Computed values

C₆H₈B₂Se₄ (No. 2) | r2SCAN+rVV10 (remark: doubtful: it includes the strain energy of another functional's geometry) | enthalpy of formation 0.0 eV per atom